When Mg2BaP2O8 (P-3) is calculated with PET-MAD-S 1.6 (machine-learned potential), the elastic modulus C44 is 22.36 GPa, the VRH Poisson's ratio is 0.341, the polycrystalline longitudinal elastic wave velocity vl is 5.820 km s⁻¹, the shear sound speed (polycrystalline) is 2.861 km s⁻¹ and the Debye temperature from elastic constants is 385.4 K.